Computed values

Mo1 S8 Sn2 W1 (Pmm2, no. 25), uniaxially strained by -1.5% along [100]
functional: PBE+D3(BJ)
longest Mo–neighbour distance in the first coordination sphere: 2.418 angstrom
mean ε_trans: 0.232 %

Ag2 F14 Mn1 Sn2 (C2/m, no. 12)
functional: r2SCAN meta-GGA
maximum spin magnetic moment on a single atom: 4.380 μ_B

AlB3N2As2 (Pmm2), at 4 GPa
functional: HSE06@PBE
theoretical bandgap: 0.88 eV

Ag2 Au3 (P-3m1, no. 164)
functional: SevenNet-0 (machine-learned potential)
elastic constant C44: 11.01 GPa
Poisson's ratio (Voigt–Reuss–Hill average): 0.449
longitudinal wave speed c_L in a polycrystal: 2.872 km/s
isotropic aggregate V_S: 0.876 km/s
Debye temperature derived from elastic moduli: 108.6 K

spinel CdCr2Se4, uniaxially strained by +2% along [111]
functional: WC
maximum spin magnetic moment on a single atom: 2.923 μ_B

Mg2 O3 Zn1 (I4/mmm, no. 139), uniaxially strained by -0.8% along [100]
functional: GGA-PBEsol
theoretical bandgap: 2.32 eV

Cd4Se2STe (Pmm2), +3% uniaxial strain along [100]
functional: GGA-PBE
electron effective mass: 0.06 mₑ

Al2 As5 Ga4 P1 (Cm, no. 8), (100)-plane biaxial strain: +3%
functional: r2SCAN meta-GGA
m_h* (harmonic average over directions): 0.176 mₑ